Calculated properties

Rb2TiCl4Br2 (space group No. 139), +0.8% biaxial strain in the (001) plane by r2SCAN+rVV10 → volume 28.4 Å3/atom
BaLi2SiTe3Se (space group No. 8) by rev-vdW-DF2 → harmonic mean of the directional hole effective masses 0.540 m_0